Calculated properties

PBEsol+SOC predicts that Sn$_{2}$CuZr (space group P4/nmm, no. 129) has a superconducting gap of 0.081 meV, a London penetration depth of 56 nm, a coherence length of 910 nm, a Sommerfeld coefficient with phonon enhancement of 7.0 mJ/(K² mol of formula units), a states of both spins at Fermi level of 0.51 per eV per atom and a plasma energy of 4.2 eV.

r2SCAN predicts that double perovskite NbInBa$_{2}$O$_{6}$ (at a temperature of 600 K) has a lattice thermal conductivity of 2.8 W/(m K), an isotopically pure lattice thermal conductivity of 2.8 W/(m K), a lattice thermal conductivity in 100 nm grains of 2.5 W/(m K), a lattice thermal diffusivity of 1.0 mm²/s, an isochoric heat capacity of 2.74 MJ/(m³ K) and a heat capacity weighted anharmonic linewidth percent of frequency of 6.1.

r2SCAN and HSE06 predicts that SnAg$_{2}$F$_{7}$ (space group C2/c, no. 15) has a strongest infrared line of 361 cm-1, a strongest infrared line's intensity of 573 km/mol, a total infrared intensity of 3083 km/mol and a highest polar longitudinal frequency of 582 cm-1.

HSE06+SOC gives conduction electrons in InLaO$_{3}$ (space group Imma, no. 74) a Seebeck coefficient at 300 K (doping 1e+18 per cm³) of -385 μV/K, a Seebeck coefficient at 300 K (doping 1e+19 per cm³) of -196 μV/K and a Seebeck coefficient at 300 K (doping 1e+20 per cm³) of -60 μV/K.

HSE06+SOC predicts that holes in ZnSr$_{2}$TeO$_{6}$ (space group C2/m, no. 12) has a Seebeck coefficient at 600 K (doping 1e+18 per cm³) of 795 μV/K, a Seebeck coefficient at 600 K (doping 1e+19 per cm³) of 597 μV/K, a Seebeck coefficient at 600 K (doping 1e+20 per cm³) of 399 μV/K and a Seebeck coefficient at 600 K (doping 1e+21 per cm³) of 207 μV/K.

r2SCAN predicts that Sr4BiO7 (space group P21) has an energy above hull of 52 meV/atom, a cohesive energy of 4.78 eV/atom, a density of 5.75 g/cm³ and a formation energy with spin-orbit coupling of -2.302 eV/atom.

r2SCAN+rVV10 predicts that C$_{5}$H$_{12}$CuIN$_{2}$S (space group P-1, no. 2) (remark: without LO-TO splitting) has a highest zone-center phonon frequency of 3158 cm-1.

HSE06+SOC gives conduction electrons in C$_{12}$H$_{21}$N$_{2}$NaS (space group P-1, no. 2) (remark: The electrons are so heavy that they may hop rather than move in bands, which the calculation assumes) a Seebeck coefficient at 600 K (doping 1e+18 per cm³) of -742 μV/K, a Seebeck coefficient at 600 K (doping 1e+19 per cm³) of -544 μV/K, a Seebeck coefficient at 600 K (doping 1e+20 per cm³) of -345 μV/K and a Seebeck coefficient at 600 K (doping 1e+21 per cm³) of -144 μV/K.

r2SCAN+SOC predicts that Cu2HfTe3 (space group C2/m) (remark: The undoped crystal's own electrons and holes change the coefficient by 10 μV/K or more up to 10¹⁹ per cm³ at 300 K, up to 10¹⁹ at 600 K and up to 10²⁰ at 900 K, and the second set's often at heavier doping and lower temperature too. Those values, of which some even have their sign reversed, hang on the gap, and on giving electrons and holes the same relaxation time. r2SCAN usually makes a gap too narrow. HSE06 gives these bands a gap of 0.41 eV) has a undoped conductivity over relaxation time (third, 300 K) of 0.099 ×10¹⁸ per Ω m s, a undoped conductivity over relaxation time (third, 600 K) of 0.63 ×10¹⁸ per Ω m s and a undoped conductivity over relaxation time (third, 900 K) of 1.4 ×10¹⁸ per Ω m s.

r2SCAN+U predicts that RuNiF$_{6}$ (space group R-3, no. 148) has an energy above hull of 0.0 meV/atom and a density of 4.70 g/cm³.

r2SCAN+rVV10 predicts that Y$_{2}$BaS$_{4}$ (space group Cmcm, no. 63) has a rms displacement at 298 K (S, a) of 0.089 Å, a rms displacement at 298 K (S, b) of 0.098 Å and a rms displacement at 298 K (S, c) of 0.100 Å.

r2SCAN predicts that MoBa$_{2}$O$_{5}$ (space group I4mm, no. 107) (remark: signs depend on the cell's orientation) has a second-harmonic coefficient (d33) of 2.01 pm/V and a second-harmonic coefficient (d31) of 0.83 pm/V.